{"formula": "decomposition of SiH₃CH₃* to SiH₂CH₃* + H* over silicon-terminated tetragonal MoSi₂(112) with preadsorbed oxygen (12.1 atoms/nm²)", "case": "1.24 nm² cell", "xc": "optB88-vdW//rev-vdW-DF2", "remark": "the same calculation in rev-vdW-DF2 missed its lab check on clean surfaces' barriers; the layer has a lower arrangement that the search missed; the surface itself rearranges; may include a further rebuilding of the surface", "TS energy vs. gas-phase reactant [eV]": 0.67}
{"formula": "reaction Ru(cymene)(tmm)* → Ru(CH2C(CH)CH2)(cymene)* + H* on Ru(0001) precovered with 5.0 O per nm²", "case": "1.59 nm² cell, cymene: p-cymene, tmm: trimethylenemethane", "xc": "RPBE//rev-vdW-DF2", "remark": "the barrier may be too low, as DFT didn't follow the whole path; any barrier to entering the layer is left out", "TS energy vs. gas-phase reactant [eV]": 1.98}